Simulation summary

r²SCAN run on NaK2Cl3 (P-3m1, #164), substitutional Rb impurity at the K site, 1 in 8 finished: calculated widest gap near the Fermi level = 5.833 eV, calculated gap between filled and empty levels = 5.833 eV
PBE run on CoIrRu2 (1 0 0) surface (I4/mmm, #139), 7.4 Å film finished: mean distance to the nearest neighbour = 2.521 Å, distance between the film's outermost nuclei = 5.497 Å, shortest distance between two atoms = 2.492 Å
PBE+D3(BJ) run on MgAl2S4 (R-3m), sheet, 2 layers finished: electron affinity = 3.24 eV
SevenNet-0 (machine-learned potential) run on AuTa6Sb (Pm-3, #200) (remark: doubtful: the cell is unstable against strain in DFT) finished: bulk modulus = 218 GPa